Calculated properties

Compound, Symmetry, System, Functional, Result
MgPH, Ama2, -, "HSE06 with spin-orbit coupling where it matters, at 300 K", density-of-states mass of the holes in HSE06 0.72 mₑ
monoclinic ZnP2, -, -, HSE06, "density-of-states mass of the holes in HSE06 1.19 mₑ; complexity factor of the holes in HSE06 4.3; hole mass in HSE06, in the lightest direction 0.18 mₑ; hole mass in HSE06, in the heaviest direction 7.22 mₑ; least vertical distance from the holes' band to the next, near its edge, in HSE06 0.00 eV; assured complexity factor of the holes in HSE06 4.3"
LiLu2CuSe4, Pm, carriers: holes, "HSE06 with spin-orbit coupling where it matters, at 300 K", density-of-states mass of the holes in HSE06 0.55 mₑ
antiperovskite Mg3SbN, -, -, "HSE06 with spin-orbit coupling where it matters, at 300 K", density-of-states mass of the holes in HSE06 0.56 mₑ
Cu2BeSiSe4, I-4, -, "HSE06 with spin-orbit coupling where it matters, at 300 K", density-of-states mass of the holes in HSE06 0.59 mₑ
monoclinic Cu2GeS3, Cc, carriers: holes, "HSE06 with spin-orbit coupling where it matters, at 300 K", density-of-states mass of the holes in HSE06 1.19 mₑ
CdZn3SeS3, Cm, carriers: holes, "HSE06 with spin-orbit coupling where it matters, at 300 K", density-of-states mass of the holes in HSE06 0.83 mₑ
Zn2Be2Se3S, Pmn21, -, "HSE06 with spin-orbit coupling where it matters, at 300 K", density-of-states mass of the holes in HSE06 0.64 mₑ